When Mo(C6H6)2 adsorbed on a full inhibitor layer of acetylacetone (enol) (bound by Hacac + OH* → C5H7O2* + H2O; 3.6 per nm²) on amorphous Al2O3 with 7.2 OH per nm² (1.11 nm² cell) is calculated with transition-state theory on HSE06-D3(BJ)//r2SCAN+rVV10 (remark: not checked against measurements; a structure isn't fully relaxed; one patch of a glass that a learned potential made; the slab has a lower form; with estimated vibrations), the Arrhenius activation energy Ea,des for desorption of the intact molecule, T = 250 °C is 0.59 eV, the log10 of the molecular desorption rate constant in s⁻¹ at 150 °C is 9.4, the log10 of the molecular desorption rate constant in s⁻¹ at 250 °C is 10.7 and the log10 of the molecular desorption rate constant in s⁻¹ at 350 °C is 11.6.
When Mo(CO)6 adsorbed on a full inhibitor layer of benzenethiol (bound by PhSH + NH2* → C6H5S* + NH3; 3.4 per nm²), less one molecule per cell, on amorphous Si3N4 with 4.3 NH2 and 4.3 NH per nm² (1.16 nm² cell) is calculated with transition-state theory on ωB97M-V//r2SCAN+rVV10 (remark: not checked against measurements; one patch of a glass that a learned potential made; the slab has a lower form; with estimated vibrations), the Arrhenius activation energy Ea,des for desorption of the intact molecule, T = 250 °C is 0.41 eV, the log10 of the molecular desorption rate constant in s⁻¹ at 150 °C is 11.5, the log10 of the molecular desorption rate constant in s⁻¹ at 250 °C is 12.5 and the log10 of the molecular desorption rate constant in s⁻¹ at 350 °C is 13.1.